Formula, Case, Method, Remark, Result
H3PO4-facilitated splitting of the Si–N linkage of Si(NH2)2F-NHSiH3 (a molecular model of silicon nitride) by water in aqueous media, "3 added explicit waters, c(etchant) = 1 mol/L, along the associative path", PBE0-D3(BJ)/SMD//B3LYP-D4, "this method missed its lab check; the change with temperature is unreliable; probably overstates the barrier, as another protonated group would leave first; another of the molecules may react from a side branch more easily; ωB97M-V's Si-N barriers are far below those from measured etch rates", "log10 k (Eyring, per bond, k in s⁻¹, 80 °C, 1 M etchant) 3.0; log10 k (Eyring, per bond, k in s⁻¹, 160 °C, 1 M etchant) 4.7"
acid hydrolysis of the Si–Ge bond in the SiGe cluster model Si(GeH3)2(OH)-GeH3 by aqueous H3O⁺, "explicit solvation by 3 extra waters, 1 molar etchant, direct channel, not via an adduct", PBE0-D3(BJ)/SMD//B3LYP-D4, "this method missed its lab check; the change with temperature is unreliable; probably too high, as the hydronium must stay beside the bond; ωB97M-V's barriers for Ge and SiGe are far above those from measured etch rates", "log10 k (Eyring, per bond, k in s⁻¹, 80 °C, 1 M etchant) -9.7; log10 k (Eyring, per bond, k in s⁻¹, 160 °C, 1 M etchant) -7.6"
oxidation of the Si–H bond in the silicon cluster model Si(SiH3)3–H by aqueous HOCl, "single-step oxidation in 1 M etchant, 3 extra water molecules treated explicitly", ωB97M-V/SMD//B3LYP-D4, "this method missed its lab check; the change with temperature is unreliable; only the oxidant's O transfer was searched, and its Cl transfer may be much faster", "log10 k (Eyring, per bond, k in s⁻¹, 80 °C, 1 M etchant) -9.6"
W-O cleavage by aqueous HO2⁻ (O-O bond preserved) in a WO2(OH)-OWO2OH cluster representing WO3, "extra explicit waters: 3, etchant: 1 M, path: new group binds to the metal first", ωB97M-V/C-PCM//B3LYP-D4, "this method missed its lab check; the change with temperature is unreliable; the metal has fewer neighbors than in many solids, so may react far more easily than its film; the metal may hold too few waters; ωB97M-V's barriers on metals are below measured ones; forms with a further bridge, which can be much lower, were left out", "log10 k (Eyring, per bond, k in s⁻¹, 80 °C, 1 M etchant) 5.5"
"aqueous-phase Zn–O bond scission by HF in the Zn(OH)(H2O)2–OSn(OH)3 cluster model of In-, Ga-, Zn- or Sn-based oxides (IGZO, ITO, etc.)", "extra explicit waters: 3, etchant: 1 M, path: new group binds to the metal first", PBE0-D3(BJ)/SMD//B3LYP-D4, "this method missed its lab check; the change with temperature is unreliable; the metal has fewer neighbors than in many solids, so may react far more easily than its film; the metal may hold too few waters; ωB97M-V's barriers on metals are below measured ones; forms with a further bridge, which can be much lower, were left out", "log10 k (Eyring, per bond, k in s⁻¹, 80 °C, 1 M etchant) 7.8"
neutral Cd–Se bond hydrolysis in Cd(OH)(H2O)2–SeH (CdSe cluster model) in water, "neat H₂O, hydrolytic route, 3 added explicit H₂O", ωB97M-V/C-PCM//B3LYP-D4, "this method missed its lab check; the change with temperature is unreliable; the metal has fewer neighbors than in many solids, so may react far more easily than its film; the metal may hold too few waters; ωB97M-V's barriers on metals are below measured ones", lg(k/s⁻¹) per bond from Eyring theory in pure H2O at 80 °C 3.3; lg(k/s⁻¹) per bond from Eyring theory in pure H2O at 160 °C 4.6
aqueous-phase Si–O bond cleavage of Si(NH2)(OH)2–OSiH3 (silicon oxynitride cluster) by HF2⁻ in the presence of NH4⁺, "microsolvated by 3 additional H2O, c(preassociated etchant) = 1 mol/L, associative path", ωB97M-V/C-PCM//B3LYP-D4, "this method missed its lab check; the change with temperature is unreliable; probably overstates the barrier, as another protonated group would leave first; a lower path may exist", "log₁₀(k_TST/s⁻¹) per bond (80 °C, [preassociated etchant] = 1 M) 3.8"
wet-etch step in which HF in water breaks the Ga-N bond of the GaN cluster model Ga(OH)F(H2O)-NHGa(OH)2(H2O), "extra explicit waters: 3, etchant: 1 M, path: new group binds to the metal first", LC-ωPBE-D3(BJ)/SMD//B3LYP-D4, "this method missed its lab check; the change with temperature is unreliable; the metal has fewer neighbors than in many solids, so may react far more easily than its film; the metal may hold too few waters; ωB97M-V's barriers on metals are below measured ones; forms with a further bridge, which can be much lower, were left out", "log10 k (Eyring, per bond, k in s⁻¹, 80 °C, 1 M etchant) 3.1"
"Ge–Ge bond cleavage in Ge(GeH3)3-GeH3 (Ge cluster model) by H2O, assisted by NH3, in aqueous solution", "explicit solvation by 3 extra waters, 1 molar etchant, direct channel, not via an adduct", PBE0-D3(BJ)/SMD//B3LYP-D4, this method missed its lab check; the change with temperature is unreliable; ωB97M-V's barriers for Ge and SiGe are far above those from measured etch rates, "log10 k (Eyring, per bond, k in s⁻¹, 80 °C, 1 M etchant) -9.5"
Si–N bond cleavage in the silicon nitride cluster model Si(NHSiH3)2(NH2)-NH2 by two HF molecules in aqueous solution, "microsolvated by 3 additional H2O, c(preassociated etchant) = 1 mol/L, associative path", LC-ωPBE-D3(BJ)/SMD//B3LYP-D4, this method missed its lab check; the change with temperature is unreliable; ωB97M-V's Si-N barriers are far below those from measured etch rates, "log₁₀(k_TST/s⁻¹) per bond (80 °C, [preassociated etchant] = 1 M) 7.3"
aqueous-phase Si–O bond breaking in the Si(OH)3-OB(OH)2 borosilicate-glass cluster model by HF and H3PO4, "microsolvated by 3 additional H2O, c(preassociated etchant) = 1 mol/L, associative path", ωB97M-V/C-PCM//B3LYP-D4, this method missed its lab check; the change with temperature is unreliable, "log₁₀(k_TST/s⁻¹) per bond (80 °C, [preassociated etchant] = 1 M) 1.2; log₁₀(k_TST/s⁻¹) per bond (160 °C, [preassociated etchant] = 1 M) 1.4"
"Ge–Ge bond cleavage in GeH(GeH3)(OH)-GeH3 (Ge cluster model) by H2O, assisted by NH3, in aqueous solution", "3 added explicit waters, c(etchant) = 1 mol/L, along the associative path", ωB97M-V/C-PCM//B3LYP-D4, this method missed its lab check; the change with temperature is unreliable; ωB97M-V's barriers for Ge and SiGe are far above those from measured etch rates, "log10 k (Eyring, per bond, k in s⁻¹, 80 °C, 1 M etchant) -5.9"
HCl-assisted oxidation of Si(OSiH3)2(SiH3)-H at its Si-H bond by H2O2 in aqueous solution (Si native oxide cluster model), "3 extra waters included explicitly, relative to the preassociated etchant at 1 M, single-step oxidation path", r²SCAN-D4/SMD//B3LYP-D4, this method missed its lab check; the change with temperature is unreliable; another saddle is lower in this method, "log₁₀(k_TST/s⁻¹) per bond (80 °C, [preassociated etchant] = 1 M) -1.3"
"the aqueous oxidation of the Si-Si bond of SiH-Si at a corner of a ten-atom cage cut from silicon and capped with H, as on a (111) face (a cluster model of silicon) by H2O2 with NH3", "3 further explicit waters, etchant at 1 mol/L, its parts already together, multistep oxidation", r²SCAN-D4/SMD//B3LYP-D4, this method missed its lab check; the change with temperature is unreliable, "log₁₀(k_TST/s⁻¹) per bond (80 °C, [preassociated etchant] = 1 M) 2.8"
"cleavage of the Zr–O bond of Zr(OSiH3)2(OH)–OSiH3, a molecular model of zirconium silicate, by HF together with H3O⁺ in water", "3 additional explicit water molecules, 1 M preassociated etchant, incoming ligand binds to the metal first", r²SCAN-D4/SMD//B3LYP-D4, "this method missed its lab check; the change with temperature is unreliable; the metal has fewer neighbors than in many solids, so may react far more easily than its film; the metal may hold too few waters; ωB97M-V's barriers on metals are below measured ones; forms with a further bridge, which can be much lower, were left out", "log₁₀(k_TST/s⁻¹) per bond (80 °C, [preassociated etchant] = 1 M) 7.7"
the aqueous cleavage of the Sn-O bond of Sn(OH)F2-OSn(OH)3 (a cluster model of SnO2) by OH⁻, "3 further explicit waters, etchant at 1 mol/L, hydrolysis", ωB97M-V/C-PCM//B3LYP-D4, "this method missed its lab check; the change with temperature is unreliable; the metal has fewer neighbors than in many solids, so may react far more easily than its film; the metal may hold too few waters; ωB97M-V's barriers on metals are below measured ones; forms with a further bridge, which can be much lower, were left out", "log10 k (Eyring, per bond, k in s⁻¹, 80 °C, 1 M etchant) 4.6"